{"formula": "amorphous In-Ga-Zn oxide (In:Ga:Zn = 10:1:1)", "case": "O atom (bonded to 1 In and 2 Ga; 2.76 Å from the defect) at an O vacancy holding one H (charge +1; as H on metal; the missing O was bonded to 2 Ga and 1 Zn; nearest metals Ga at 1.8 Å, Zn at 1.9 Å, Ga at 2.8 Å, Ga at 3.2 Å and In at 3.5 Å)", "xc": "LAK on r²SCAN geometries", "remark": "such values missed their lab check; a learned potential made the glass", "quadrupole coupling C_Q of ¹⁷O [MHz]": 6.01}
{"formula": "amorphous multicomponent oxide with In, Ga and Zn cations in a mole ratio of 2:1:3", "case": "O atom (bonded to 1 In and 3 Zn; 2.85 Å from the defect) at an O vacancy (charge 0; the missing O was bonded to 1 In, 1 Ga and 2 Zn; nearest metals Zn at 1.6 Å, Zn at 1.6 Å, In at 2.0 Å, Ga at 2.3 Å and Zn at 3.3 Å)", "xc": "HSE06 on r²SCAN geometries", "remark": "such values missed their lab check; a learned potential made the glass", "quadrupole coupling C_Q of ¹⁷O [MHz]": 1.49}
{"formula": "In-Ga-O in the amorphous phase (In:Ga at. ratio 3:1)", "case": "O atom (bonded to 1 In and 3 Ga; 2.74 Å from the defect) at an O vacancy holding one H (charge -1; as H on metal; the missing O was bonded to 3 In and 1 Ga; nearest metals In at 1.9 Å, In at 2.0 Å, Ga at 2.1 Å, In at 2.7 Å and Ga at 3.7 Å)", "xc": "LAK on r²SCAN geometries", "remark": "such values missed their lab check; a learned potential made the glass; it may ionize in a larger cell; metals trap two of the electrons, and in HSE06 such forms are almost never as stable as charge +1", "quadrupole coupling C_Q of ¹⁷O [MHz]": 2.12}
{"formula": "In-Ga-O in the amorphous phase (In:Ga at. ratio 1:2)", "case": "O atom (bonded to 2 In and 1 Ga at 1.81 to 2.10 Å), defect-free, melt-quenched sample 8", "xc": "LAK on r²SCAN geometries", "remark": "such values missed their lab check; a learned potential made the glass", "quadrupole coupling C_Q of ¹⁷O [MHz]": 4.42}
{"formula": "In-Zn-O in the amorphous phase (In:Zn at. ratio 1:1)", "case": "O atom (bonded to 1 In and 3 Zn; 2.58 Å from the defect) at an O vacancy (charge +2; the missing O was bonded to 2 In and 2 Zn; nearest metals In at 2.4 Å, In at 2.7 Å, Zn at 2.7 Å, Zn at 2.7 Å and Zn at 2.7 Å)", "xc": "LAK on r²SCAN geometries", "remark": "such values missed their lab check; a learned potential made the glass", "quadrupole coupling C_Q of ¹⁷O [MHz]": 1.55}
{"formula": "amorphous multicomponent oxide with In, Ga and Zn cations in a mole ratio of 1:4:1", "case": "O atom (bonded to 2 In and 2 Ga; 3.12 Å from the defect) at an O vacancy holding one H (charge -1; as H on metal; the missing O was bonded to 1 In, 1 Ga and 2 Zn; nearest metals Zn at 1.9 Å, Zn at 2.0 Å, Ga at 2.2 Å, In at 2.2 Å and Ga at 3.4 Å)", "xc": "DFT-r2SCAN", "remark": "such values missed their lab check; a learned potential made the glass; metals trap two of the electrons, and in HSE06 such forms are almost never as stable as charge +1; includes a lasting rearrangement of the glass", "quadrupole coupling C_Q of ¹⁷O [MHz]": 2.58, "field-gradient asymmetry η": 0.82}
{"formula": "In-Ga-O in the amorphous phase (In:Ga at. ratio 1:5)", "case": "O atom (bonded to 3 Ga; 2.68 Å from the defect) at an O vacancy with two H 3.9 and 4.1 Å away (charge 0; as two H on metals; the missing O was bonded to 3 Ga; the metals nearest to the vacant site are Ga at 2.1 Å, Ga at 2.1 Å, Ga at 2.8 Å, Ga at 2.9 Å and Ga at 2.9 Å)", "xc": "DFT-r2SCAN", "remark": "such values missed their lab check; a learned potential made the glass; includes a lasting rearrangement of the glass", "quadrupole coupling C_Q of ¹⁷O [MHz]": 5.80, "field-gradient asymmetry η": 0.08}
{"formula": "InGaZnO4 quenched into the amorphous state at 3 K ps⁻¹", "case": "O atom (bonded to 3 In; to 2 In and 1 Ga without the defect; 3.30 Å from the defect) at interstitial H (charge -1; as H on metal; nearest metals Zn at 1.6 Å, Ga at 1.7 Å, Zn at 3.0 Å, Ga at 3.2 Å and In at 3.3 Å)", "xc": "HSE06 on r²SCAN geometries", "remark": "such values missed their lab check; a learned potential made the glass; usually not the lowest form at this charge", "quadrupole coupling C_Q of ¹⁷O [MHz]": 3.51}
{"formula": "amorphous multicomponent oxide with In, Ga and Zn cations in a mole ratio of 3:1:1", "case": "O atom (of a hydroxyl; neighbours In at 2.17 Å (which has 5 O), In at 2.37 Å (6 O), In at 2.55 Å (6 O); H at 0.993 Å; 0.99 Å from the defect) at interstitial H (charge +1; as a hydroxyl; nearest metals In at 2.4 Å, Zn at 2.6 Å, In at 2.6 Å, In at 2.9 Å and Ga at 3.0 Å)", "xc": "DFT-r2SCAN", "remark": "such values missed their lab check; a learned potential made the glass", "quadrupole coupling C_Q of ¹⁷O [MHz]": 5.40, "field-gradient asymmetry η": 0.71}
{"formula": "amorphous multicomponent oxide with In, Ga and Zn cations in a mole ratio of 5:1:6", "case": "O atom (bonded to 2 In and 1 Zn; 2.89 Å from the defect) at an O vacancy with one H 2.7 Å away (charge -1; as H on metal; the missing O was bonded to 1 In, 1 Ga and 1 Zn; the metals nearest to the vacant site are Ga at 1.6 Å, Zn at 1.7 Å, In at 2.3 Å, Zn at 3.2 Å and Zn at 3.7 Å)", "xc": "DFT-r2SCAN", "remark": "such values missed their lab check; a learned potential made the glass; it may ionize in a larger cell; metals trap two of the electrons, and in HSE06 such forms are almost never as stable as charge +1", "quadrupole coupling C_Q of ¹⁷O [MHz]": 4.88, "field-gradient asymmetry η": 0.48}
{"formula": "In2O3 (amorphous)", "case": "O atom (bonded to 3 In; 3.97 Å from the defect) at interstitial H (charge +1; as a hydroxyl; nearest metals In at 2.6 Å, In at 2.6 Å, In at 2.6 Å, In at 2.7 Å and In at 2.8 Å)", "xc": "DFT-r2SCAN", "remark": "such values missed their lab check; a learned potential made the glass; the sign means little, as η is near 1", "quadrupole coupling C_Q of ¹⁷O [MHz]": 3.48, "field-gradient asymmetry η": 0.94}
{"formula": "In-Zn-O in the amorphous phase (In:Zn at. ratio 2:1)", "case": "O atom (bonded to 3 In and 1 Zn; 3.87 Å from the defect) at an O vacancy holding one H (charge -1; as H on metal; the missing O was bonded to 4 In; nearest metals In at 2.0 Å, In at 2.2 Å, In at 2.3 Å, In at 2.6 Å and Zn at 3.5 Å)", "xc": "DFT-r2SCAN", "remark": "such values missed their lab check; a learned potential made the glass; it may ionize in a larger cell; metals trap two of the electrons, and in HSE06 such forms are almost never as stable as charge +1; the sign means little, as η is near 1", "quadrupole coupling C_Q of ¹⁷O [MHz]": -3.14, "field-gradient asymmetry η": 0.94}
{"formula": "amorphous multicomponent oxide with In, Ga and Zn cations in a mole ratio of 2:1:1", "case": "O atom (bonded to 2 In, 1 Ga and 1 Zn; 3.99 Å from the defect) at interstitial H (charge -1; as H on metal; nearest metals In at 1.8 Å, Ga at 1.9 Å, Ga at 2.7 Å, Ga at 3.2 Å and In at 3.2 Å)", "xc": "DFT-r2SCAN", "remark": "such values missed their lab check; a learned potential made the glass; the structure isn't a minimum in HSE06; usually not the lowest form at this charge; includes a lasting rearrangement of the glass", "quadrupole coupling C_Q of ¹⁷O [MHz]": 2.81, "field-gradient asymmetry η": 0.80}
{"formula": "amorphous In-Zn oxide (In:Zn = 5:1)", "case": "O atom (bonded to 4 In; 2.94 Å from the defect) at an O vacancy (charge +2; the missing O was bonded to 4 In; nearest metals In at 2.3 Å, In at 2.7 Å, In at 2.7 Å, In at 2.9 Å and In at 3.5 Å)", "xc": "LAK on r²SCAN geometries", "remark": "such values missed their lab check; a learned potential made the glass; includes a lasting rearrangement of the glass", "quadrupole coupling C_Q of ¹⁷O [MHz]": 1.95}
{"formula": "In-Zn-O in the amorphous phase (In:Zn at. ratio 1:3)", "case": "O atom (bonded to 3 Zn at 1.90 to 1.96 Å), defect-free, melt-quenched sample 6", "xc": "LAK on r²SCAN geometries", "remark": "such values missed their lab check; a learned potential made the glass", "quadrupole coupling C_Q of ¹⁷O [MHz]": -1.84}
{"formula": "amorphous multicomponent oxide with In, Ga and Zn cations in a mole ratio of 2:1:2", "case": "O atom (bonded to 1 Ga and 3 Zn at 1.91 to 2.08 Å), defect-free, melt-quenched sample 7", "xc": "LAK on r²SCAN geometries", "remark": "such values missed their lab check; a learned potential made the glass", "quadrupole coupling C_Q of ¹⁷O [MHz]": -2.44}
{"formula": "Ga-Zn-O in the amorphous phase (Ga:Zn at. ratio 1:1)", "case": "O atom (bonded to 2 Ga and 1 Zn; 3.75 Å from the defect) at an O vacancy (charge +2; the missing O was bonded to 1 Ga and 2 Zn; nearest metals Zn at 2.5 Å, Zn at 2.5 Å, Ga at 2.8 Å, Ga at 3.1 Å and Ga at 3.4 Å)", "xc": "DFT-r2SCAN", "remark": "such values missed their lab check; a learned potential made the glass; includes a lasting rearrangement of the glass", "quadrupole coupling C_Q of ¹⁷O [MHz]": 6.10, "field-gradient asymmetry η": 0.49}
{"formula": "amorphous multicomponent oxide with In, Ga and Zn cations in a mole ratio of 3:2:1", "case": "O atom (bonded to 1 In and 2 Ga; 2.75 Å from the defect) at interstitial H (charge -1; as H on metal; nearest metals In at 1.8 Å, Ga at 2.0 Å, Zn at 2.0 Å, Ga at 2.8 Å and Ga at 3.1 Å)", "xc": "DFT-r2SCAN", "remark": "such values missed their lab check; a learned potential made the glass; usually not the lowest form at this charge", "quadrupole coupling C_Q of ¹⁷O [MHz]": 6.29, "field-gradient asymmetry η": 0.05}
{"formula": "amorphous multicomponent oxide with In, Ga and Zn cations in a mole ratio of 1:3:2", "case": "O atom (neighbours Ga at 1.78 Å (which has 4 O), Ga at 1.83 Å (4 O), Zn at 2.05 Å (4 O); 2.4 Å from the defect) at interstitial H (charge -1; as H on metal; nearest metals Zn at 1.7 Å, Zn at 1.7 Å, Ga at 2.6 Å, Ga at 3.0 Å and Zn at 3.6 Å)", "xc": "DFT-r2SCAN", "remark": "such values missed their lab check; a learned potential made the glass; usually not the lowest form at this charge", "quadrupole coupling C_Q of ¹⁷O [MHz]": 4.76, "field-gradient asymmetry η": 0.82}
{"formula": "Ga-Zn-O in the amorphous phase (Ga:Zn at. ratio 1:2)", "case": "O atom (bonded to 3 Ga; to 2 Ga and 1 Zn without the defect; 2.44 Å from the defect) at an O vacancy (charge +2; the missing O was bonded to 1 Ga and 2 Zn; nearest metals Zn at 1.9 Å, Ga at 2.2 Å, Zn at 2.6 Å, Ga at 3.2 Å and Ga at 3.9 Å)", "xc": "LAK on r²SCAN geometries", "remark": "such values missed their lab check; a learned potential made the glass; includes a lasting rearrangement of the glass", "quadrupole coupling C_Q of ¹⁷O [MHz]": 4.99}
{"formula": "Ga-Zn-O in the amorphous phase (Ga:Zn at. ratio 5:1)", "case": "O atom (bonded to 2 Ga and 1 Zn; 2.93 Å from the defect) (the lower in coupling of 2 such) at an O vacancy with one H 2.4 Å away (charge -1; as H on metal; the missing O was bonded to 3 Ga; the metals nearest to the vacant site are Ga at 1.5 Å, Ga at 1.7 Å, Ga at 2.1 Å, Ga at 3.1 Å and Zn at 3.4 Å)", "xc": "DFT-r2SCAN", "remark": "such values missed their lab check; a learned potential made the glass; metals trap two of the electrons", "quadrupole coupling C_Q of ¹⁷O [MHz]": 4.54, "field-gradient asymmetry η": 0.25}
{"formula": "amorphous multicomponent oxide with In, Ga and Zn cations in a mole ratio of 2:3:1", "case": "O atom (bonded to 2 In, 1 Ga and 1 Zn; to 1 In, 1 Ga and 1 Zn without the defect; 3.42 Å from the defect) at an O vacancy with one H 3.9 Å away (charge -1; as H on metal; the missing O was bonded to 1 In, 2 Ga and 1 Zn; the metals nearest to the vacant site are Zn at 1.5 Å, Ga at 1.8 Å, Ga at 2.1 Å, Zn at 2.6 Å and In at 3.6 Å)", "xc": "DFT-r2SCAN", "remark": "such values missed their lab check; a learned potential made the glass; metals trap two of the electrons, and in HSE06 such forms are almost never as stable as charge +1", "quadrupole coupling C_Q of ¹⁷O [MHz]": 3.48, "field-gradient asymmetry η": 0.35}
{"formula": "amorphous multicomponent oxide with In, Ga and Zn cations in a mole ratio of 4:1:1", "case": "O atom (bonded to 2 In and 1 Ga at 1.85 to 2.19 Å), defect-free, melt-quenched sample 6", "xc": "r²SCAN with semicore states", "remark": "such values missed their lab check; a learned potential made the glass", "quadrupole coupling C_Q of ¹⁷O [MHz]": 3.77}
{"formula": "Ga-Zn-O in the amorphous phase (Ga:Zn at. ratio 2:1)", "case": "O atom (bonded to 2 Ga and 1 Zn; 3.27 Å from the defect) at an O vacancy (charge 0; the missing O was bonded to 2 Ga and 1 Zn; nearest metals Ga at 1.5 Å, Ga at 1.6 Å, Zn at 2.4 Å, Zn at 3.1 Å and Ga at 3.2 Å)", "xc": "LAK on r²SCAN geometries", "remark": "such values missed their lab check; a learned potential made the glass", "quadrupole coupling C_Q of ¹⁷O [MHz]": 4.65}
{"formula": "Ga-Zn-O in the amorphous phase (Ga:Zn at. ratio 1:5)", "case": "O atom (bonded to 1 Ga and 2 Zn; to 1 Ga and 3 Zn without the defect; 3.06 Å from the defect) at an O vacancy with one H 2.8 Å away (charge -1; as H on metal; the missing O was bonded to 1 Ga and 2 Zn; the metals nearest to the vacant site are Zn at 1.5 Å, Ga at 1.6 Å, Zn at 1.9 Å, Zn at 3.2 Å and Zn at 3.5 Å)", "xc": "DFT-r2SCAN", "remark": "such values missed their lab check; a learned potential made the glass; metals trap two of the electrons, and in HSE06 such forms are almost never as stable as charge +1", "quadrupole coupling C_Q of ¹⁷O [MHz]": 5.14, "field-gradient asymmetry η": 0.39}
{"formula": "In-Zn-O in the amorphous phase (In:Zn at. ratio 1:5)", "case": "O atom (bonded to 4 Zn; 3.47 Å from the defect) at interstitial H (charge -1; as H on metal; nearest metals Zn at 1.6 Å, Zn at 1.7 Å, Zn at 2.9 Å, Zn at 3.2 Å and Zn at 3.2 Å)", "xc": "HSE06 on r²SCAN geometries", "remark": "such values missed their lab check; a learned potential made the glass; usually not the lowest form at this charge; includes a lasting rearrangement of the glass", "quadrupole coupling C_Q of ¹⁷O [MHz]": -1.52}
{"formula": "In-Ga-O in the amorphous phase (In:Ga at. ratio 1:1)", "case": "O atom (bonded to 2 In and 1 Ga; 3.36 Å from the defect) at an O vacancy (charge 0; the missing O was bonded to 3 In and 1 Ga; nearest metals In at 1.6 Å, In at 2.0 Å, Ga at 2.4 Å, In at 2.4 Å and In at 3.7 Å)", "xc": "LAK on r²SCAN geometries", "remark": "such values missed their lab check; a learned potential made the glass", "quadrupole coupling C_Q of ¹⁷O [MHz]": 4.52}
{"formula": "In-Ga-O in the amorphous phase (In:Ga at. ratio 2:1)", "case": "O atom (bonded to 1 In and 3 Ga at 1.86 to 2.65 Å), defect-free, melt-quenched sample 4", "xc": "r²SCAN with semicore states", "remark": "such values missed their lab check; a learned potential made the glass", "quadrupole coupling C_Q of ¹⁷O [MHz]": 5.12}
{"formula": "amorphous multicomponent oxide with In, Ga and Zn cations in a mole ratio of 3:1:2", "case": "O atom (bonded to 4 In; 2.52 Å from the defect) at an O vacancy holding one H (charge -1; as H on metal; the missing O was bonded to 3 In and 1 Ga; nearest metals In at 2.0 Å, Ga at 2.1 Å, In at 2.2 Å, In at 2.2 Å and Zn at 3.3 Å)", "xc": "LAK on r²SCAN geometries", "remark": "such values missed their lab check; a learned potential made the glass; it may ionize in a larger cell; metals trap two of the electrons, and in HSE06 such forms are almost never as stable as charge +1", "quadrupole coupling C_Q of ¹⁷O [MHz]": 4.19}
{"formula": "amorphous Ga2O3", "case": "O atom (of a hydroxyl; neighbours Ga at 1.86 Å (which has 4 O), Ga at 1.97 Å (5 O); H at 0.968 Å; 0.97 Å from the defect) at interstitial H (charge -1; as a hydroxyl; nearest metals Ga at 2.4 Å, Ga at 2.4 Å, Ga at 2.9 Å, Ga at 3.3 Å and Ga at 3.4 Å)", "xc": "DFT-r2SCAN", "remark": "such values missed their lab check; a learned potential made the glass; metals trap two of the electrons; includes a lasting rearrangement of the glass", "quadrupole coupling C_Q of ¹⁷O [MHz]": 7.33, "field-gradient asymmetry η": 0.76}
{"formula": "In-Zn-O in the amorphous phase (In:Zn at. ratio 1:2)", "case": "O atom (bonded to 2 In and 2 Zn; 2.78 Å from the defect) at interstitial H (charge +1; as a hydroxyl; nearest metals Zn at 2.5 Å, In at 2.6 Å, Zn at 2.6 Å, Zn at 2.6 Å and In at 3.0 Å)", "xc": "HSE06 on r²SCAN geometries", "remark": "such values missed their lab check; a learned potential made the glass; includes a lasting rearrangement of the glass", "quadrupole coupling C_Q of ¹⁷O [MHz]": -2.54}